Computed values

According to r²SCAN, Ho2OsB6 [Pbam] has an interband ε_2 averaged over 800–2500 nm of 11.
At the r²SCAN level, HfAsTe [Immm] shows an interband ε_2 averaged over 800–2500 nm of 28.
At the r²SCAN level, Mo8W [I4/mmm] shows an interband ε_2 averaged over 800–2500 nm of 19.
At the r²SCAN level, Ga8Ni4La [I4/mmm] shows an interband ε_2 averaged over 800–2500 nm of 37.
At the r²SCAN level, In3Au2RhY3 [P-62m] shows an interband ε_2 averaged over 800–2500 nm of 24.
At the r²SCAN level, Ga3AgBa2Ge4 [P-4m2] shows an interband ε_2 averaged over 800–2500 nm of 24.
According to r²SCAN, AuPt4Ba2As3 [P-4m2] has an interband ε_2 averaged over 800–2500 nm of 22.
According to r²SCAN, Pt3MgLa2P4 [P-4m2] has an interband ε_2 averaged over 800–2500 nm of 26.
At the r²SCAN level, CuRh2Ni5 [I4/mmm] shows an interband ε_2 averaged over 800–2500 nm of 64.
According to r²SCAN, Cu4CaSi2 [I4/mcm] has an interband ε_2 averaged over 800–2500 nm of 18.
At the r²SCAN level, Ti2SiSb3 [P-4m2] shows an interband ε_2 averaged over 800–2500 nm of 18.
According to r2SCAN+rVV10, Mg4In3Bi4 [Immm] has an interband ε_2 averaged over 800–2500 nm of 37.
According to r²SCAN, Rh2MgSb [I4/mmm] has an interband ε_2 averaged over 800–2500 nm of 18.
At the r²SCAN level, Ga2Ir4FeMn [P4/mmm] shows an interband ε_2 averaged over 800–2500 nm of 17.
According to r²SCAN, Pu2H3Cl [P-3m1] has an interband ε_2 averaged over 800–2500 nm of 7.6.
According to r²SCAN, LuAgSn [P63mc] has an interband ε_2 averaged over 800–2500 nm of 12.
At the r²SCAN level, Ti4TaIr5 [P4/mmm] shows an interband ε_2 averaged over 800–2500 nm of 21.
At the r²SCAN level, Er3Pd7P4 [C2/m] shows an interband ε_2 averaged over 800–2500 nm of 26.
At the r²SCAN level, Zn16RuLa2 [R3m] shows an interband ε_2 averaged over 800–2500 nm of 58.
At the r²SCAN level, BiPd5 [C2/m] shows an interband ε_2 averaged over 800–2500 nm of 59.
At the r²SCAN level, SnMnTi [P63/mmc] shows an interband ε_2 averaged over 800–2500 nm of 21.
According to r²SCAN, Sn3Ir4La2Sb [P-4m2] has an interband ε_2 averaged over 800–2500 nm of 35.
According to r²SCAN, NiSiAsO [P4/nmm] has an interband ε_2 averaged over 800–2500 nm of 16.
At the r²SCAN level, Ga2RhMgBa [P4/mmm] shows an interband ε_2 averaged over 800–2500 nm of 10.